Calculated properties

| Compound | Theory | Remark | Transition-state energy relative to the adsorbed reactant [eV] |
|---|---|---|---|
| NH₂NH* → NHNH* + H* on Mo(111) | optB88-vdW//rev-vdW-DF2 | the same calculation in rev-vdW-DF2 missed its lab check | 0.88 |
| RuO(C₆H₆)* fragmentation step giving RuO* + C₆H₆* on an Ru(0001) slab | optB88-vdW//rev-vdW-DF2 | the same calculation in rev-vdW-DF2 missed its lab check | 0.26 |